Computed values

Formula  System  Method  Remark  Relaxation energy (charge +4, from the geometry of charge +3) [eV]  Huang Rhys factor (charge +4, from the geometry of charge +3)  Effective phonon energy (charge +4, along the +4/+3 configuration coordinate) [meV]  Relaxation energy (charge +3, from the geometry of charge +4) [eV]  Huang Rhys factor (charge +3, from the geometry of charge +4)  Effective phonon energy (charge +3, along the +4/+3 configuration coordinate) [meV]
corundum (Al2O3)  platinum interstitial (Pt_i), net spin 0 μB at charge +4 and 1 μB at charge +3  HISS  the same atoms are lower as another defect; an unsure charge correction; such values missed their lab check  1.86  23  74  1.94  27  68